Calculated properties

At the HSE06 level, LaCoGe2Si (Fmm2, #42) shows a density of electronic states g(E) within roughly 0.4 eV on either side of the Fermi level of 0.270 states/eV per atom. At the LDA level, an In2AlN3(1 0 0) slab (I-4m2, #119) (8.4 Å thin film) shows a calculated lowest direct bandgap of 0.622 eV. According to r²SCAN, TaPtZn2 (P4mm, #99) has a density of electronic states g(E) within roughly 0.2 eV on either side of the Fermi level of 0.281 states/eV per atom and a mean Fermi velocity ⟨vF⟩ of 6.122 10⁵ m/s. At the r²SCAN level, Re4Al11 (P-1) shows a density of electronic states g(E) within roughly 0.4 eV on either side of the Fermi level of 0.203 states/eV per atom. At the LDA level, HfSnS4 (C2/m, #12) shows a calculated energy gap between occupied and unoccupied states of 0.108 eV. According to BLYP, In replacing Cd (In_{Cd}) (next to 1 S, 1 Se and 2 Te) in Cd4SSe2Te (Pma2, #28) (1 in every 16 substituted) (remark: doubtful: it includes the strain energy of another functional's geometry) has a substitution energy of 0.6 eV. At the DSH level, ZnN2F2 (C2/m, #12) shows a calculated largest energy gap near the Fermi level of 11.52 eV and a calculated energy gap between occupied and unoccupied states of 11.52 eV. According to r²SCAN, Pb replacing Al (Pb_{Al}) (site 1 of 2) in monocalcium aluminate (P21/m, #11) (1 in every 8 substituted) (remark: doubtful) has a calculated largest energy gap near the Fermi level of 2.059 eV. According to PBEsol, a Mg3Ag2Ga4Al2(10-10) slab (P-3m1, #164) (7.6 Å thin film) has a work function Φ of 4.3 eV. According to r2SCAN+rVV10, S substituting for C (site 1 of 2) in graphite (C) (P63/mmc) (1 in 48) (remark: doubtful: the cell's symmetry or starting geometry may have kept it from a lower structure) has an a of 2.477 Å, a lattice parameter c of 6.659 Å, an avg. dopant–NN distance (3 neighbors) of 1.626 Å and a relative change in volume per atom of 2.193 %. At the sX-LDA level, P replacing Te (P_{Te}) (next to 4 Te) in BiSbTe3 (C2/m, #12) (8.33% P-doped) shows a density of electronic states g(E) within roughly 0.4 eV on either side of the Fermi level of 0.304 states/eV per atom. At the DD-RSH-CAM level, Sn replacing vanadium (Sn_{V}) in ferric vanadate (I-4m2, #119) (1 in every 4 substituted) shows a calculated largest energy gap near the Fermi level of 4.207 eV, a calculated energy gap between occupied and unoccupied states of 0.821 eV, a total spin magnetic moment of the cell of 1 μ_B and a maximum local spin moment of 4.123 μ_B. As measured, undoped FeVO4 (phase I, P-1) has a band gap of 2.1 eV. At the PET-OMAD-S (machine-learned potential) level, a ZnIn4P4S(11-20) slab (R3m, #160) (6.2 Å thin film) shows a surface energy σ of 0.7 J/m². According to optB88-vdW, a monoclinic zinc diarsenide(0 0 1) slab (7.8 Å thin film) has an electron affinity (EA) of 4.2 eV. According to vdW-DF3-opt2, V3Cr (P4/mmm) has a density of electronic states g(E) within roughly 0.4 eV on either side of the Fermi level of 1.382 states/eV per atom. At the TM level, a MgAuBiTe3(1 0 0) slab (P21/m, #11) (8.4 Å thin film) shows an electron affinity (EA) of 3.8 eV.